Calculated properties

## lithium magnesium manganese sulfide (LiMgMn2S4) (space group I-4)
DFT-r2SCAN results
total density of states (TDOS) at EF: 0.49 per eV per atom

## CaMn6Ga4Sn2 (space group Amm2)
DFT-r2SCAN results
formation energy from the elements: -0.2 eV per atom

## NaGeCl3 (space group Pnma)
G0W0 with the Bethe-Salpeter equation (from r²SCAN) results
theoretical optical band gap (G0W0-BSE): 5.18 eV
energy of the lowest-lying direct excitonic state at the G₀W₀+BSE level: 5.24 eV
theoretical electron–hole binding energy counted in the optical gap E_opt: 0.90 eV

## LiCaBO3 (space group P-6c2)
DFT-r2SCAN results
energy relative to competing phases: 40 meV/atom

## Sr2(BH4)3Br (space group Cmcm)
DFT-r2SCAN results
ρ: 2.21 g/cm³
energy relative to competing phases: 1 meV/atom
E_coh: 3.45 eV per atom

## ZrNiRu2B2 (space group Cmmm)
r²SCAN, from the elastic constants results
vL (polycrystal): 6.99 km/s
shear-wave speed in the polycrystal: 3.83 km/s
ΘD (elastic): 558 K

## calcium beryllium oxide (CaBeO2) (space group P3121)
DFT-r2SCAN results
net magnetic moment μ: 0.0 μB per atom

## Li9BN4 (space group C2/c)
DFT-r2SCAN results
net magnetic moment μ: 0.0 μB per atom

## strontium uranium titanium oxide (SrUTi2O6) (space group Pmn21), compare: mixture
DFT (LDA) results
V0 (LDA): 11.36 Å³ per atom
LDA formation energy: -3.320 eV per atom
highest LDA on-site magnetic moment: 1.69 μB

## YMnIn (space group P63/mmc)
DFT-r2SCAN results
net magnetic moment μ: 0.0 μB per atom

## yttrium aluminum carbide (YAlC) (space group P4/nmm)
DFT-r2SCAN results
ρ: 4.21 g/cm³
E_coh: 5.54 eV per atom
total density of states (TDOS) at EF: 0.22 per eV per atom

## CdSi4P4Cl2 (space group P-3m1)
r²SCAN+rVV10 results
bulk elastic modulus: 37 GPa

## potassium beryllium phosphide (K4BeP2) (space group R-3m)
DD-RSH-CAM results
theoretical Eg^dir − Eg (DD-RSH-CAM): 0.04 eV

## MnU2N2 (space group I4/mmm)
DFT-r2SCAN results
atomic volume: 15 Å³ per atom

## ThCr2Si2-type SrCo2Si2
DFT-r2SCAN results
formation energy from the elements: -0.5 eV per atom

## BaLa2Cr2TiO9 (space group P-3m1)
r²SCAN+U results
maximum local moment m_max: 2.33 μB
net magnetization: 0.00 T
energy of the lowest non-ferromagnetic order relative to the ferromagnetic state: -82 meV per magnetic atom

## intermetallic LuOs2Be4 (space group P42/mnm)
DFT-r2SCAN results
formation energy from the elements: 0.0 eV per atom

## SrTiNF3 (space group Cmc21)
r²SCAN+rVV10 results
ρ: 4.32 g/cm³
energy relative to competing phases: 283 meV/atom
E_coh: 5.55 eV per atom

## molybdenum cobalt boride (Mo4CoB3) (space group I4/mcm)
DFT-PBE results
net magnetic moment μ: 0.0 μB per atom

## KTlSeO3 (space group P63)
DFT-r2SCAN results
net magnetic moment μ: 0.0 μB per atom

## α-OsP4 (space group P21/c)
r²SCAN+rVV10 results
net magnetic moment μ: 0.0 μB per atom

## potassium gold silicide (K3Au5Si2) (space group P-3m1)
DFT-r2SCAN results
ρ: 7.47 g/cm³
energy relative to competing phases: -2 meV/atom
E_coh: 3.28 eV per atom
total density of states (TDOS) at EF: 0.12 per eV per atom

## intermetallic Ca2LaGa (space group I4/mmm)
DFT-r2SCAN results
net magnetic moment μ: 0.0 μB per atom

## rubidium lithium iron fluoride (Rb2LiFeF6) (space group Fm-3m), element: Fe
PBEsol+U+V results
mean Hubbard parameter U from linear-response calculations: 4.63 eV
metal–ligand Hubbard ⟨V⟩ (LR): 1.56 eV
fraction of d character at the top of the valence band in PBEsol+U+V: 25 %

## vanadium molybdenum fluoride (VMoF6) (space group R-3)
r²SCAN+rVV10 results
atomic volume: 13 Å³ per atom

## Y(HCO2)3 (space group R3m)
DFT-r2SCAN results
net magnetic moment μ: 0.0 μB per atom

## sodium copper oxide (NaCuO2) (space group Cmcm)
r²SCAN+rVV10 results
bulk elastic modulus: 61 GPa

## Tl3SeF (space group R-3)
DFT-HSE06 results
theoretical direct band gap: 1.43 eV

## sodium yttrium thorium sulfide (NaYThS4) (space group I212121), non-spin-polarized
DFT-r2SCAN results
ρ: 5.16 g/cm³
E_coh: 5.43 eV per atom

## scandium protactinium fluoride (ScPaF8) (space group P422)
r²SCAN+rVV10 results
theoretical E_gap: 4.5 eV

## LiAu3 (space group Pm-3m)
DFT-r2SCAN results
bulk elastic modulus: 114 GPa

## sodium iron fluoride (NaFe2F6) (space group Cmmm)
r²SCAN+U results
theoretical E_gap: 0.7 eV